CaPdCl$_6$ in R-3m, rhombohedral
functional: r2SCAN+D3(BJ)
remark: doubtful
a: 10.69 Å

CO in Pnma, orthorhombic
functional: HSE06+D3
a: 7.528 Å
lattice parameter b: 5.855 Å
c-axis lattice parameter: 3.991 Å
density: 1.058 g cm⁻³
mean NN distance: 1.131 Å
d$_{min}$(O–first shell): 1.131 Å
lab value: CO (solid): density = 929 kg/m³ (65 K)

CoAg in R-3m, at 2 GPa
functional: DFT-PBEsol
a: 2.661 Å
c-axis lattice parameter: 13.25 Å
density: 10.23 g cm⁻³
mean NN distance: 2.661 Å
d$_{min}$(Co–first shell): 2.661 Å
longest Co–neighbour distance in the first coordination sphere: 2.690 Å

AgFeS$_2$ in I-4, tetragonal
functional: hybrid DFT (HSE06)
a: 5.694 Å
c-axis lattice parameter: 10.54 Å
density: 4.428 g cm⁻³
mean NN distance: 2.340 Å
lab value: AgFeS2 (chalcopyrite, I-42d): density = 4.53 g/cm³

TaNbS4 in P-3m1, +1% biaxial strain in the (0001) plane
functional: r2SCAN+D3(BJ)
a: 3.359 Å
c-axis lattice parameter: 23.99 Å
density: 5.698 g cm⁻³
mean NN distance: 2.477 Å
d$_{min}$(Ta–first shell): 2.476 Å
longest Ta–neighbour distance in the first coordination sphere: 2.477 Å

Cs2Rh2NiS4 in Fmmm
functional: DFT (r2SCAN)
a: 6.098 Å
lattice parameter b: 10.15 Å
c-axis lattice parameter: 14.92 Å
density: 4.734 g cm⁻³
mean NN distance: 2.541 Å

Al$_3$B$_2$Sb$_5$ in I-4m2, tetragonal
functional: hybrid DFT (HSE06)
a: 4.059 Å
c-axis lattice parameter: 29.60 Å
density: 4.844 g cm⁻³
mean NN distance: 2.490 Å
d$_{min}$(B–first shell): 2.368 Å
longest B–neighbour distance in the first coordination sphere: 2.381 Å

CuAl$_2$PTe$_2$ in I-4m2, tetragonal
functional: hybrid DFT (HSE06)
a: 4.097 Å
c-axis lattice parameter: 17.84 Å
density: 4.476 g cm⁻³
mean NN distance: 2.494 Å